rev-vdW-DF2 run on bimolecular surface reaction of RuF₅ and Si(CH₃)₃ adsorbates to RuF₄ and SiF(CH₃)₃ adsorbates on the (0001) face of ruthenium (remark: further bonds break past the saddle) finished: Ru–F distance in the transition state, breaking bond = 2.06 Å, forming F-Si bond distance at the TS = 2.51 Å, magnitude of the imaginary frequency at the transition state in the rigid-slab approximation = 102 1/cm, transition-state net Bader charge of the adsorbate = -1.33 e, ZPE correction to Ea,fwd = -0.01 eV